First-principles data

| Crystal | Space group | Theory | Formation energy [eV/atom] |
|---|---|---|---|
| ordered YScAl₀.₅In₀.₅N₃ | P2/m | DFT-PBEsol | -1.4 |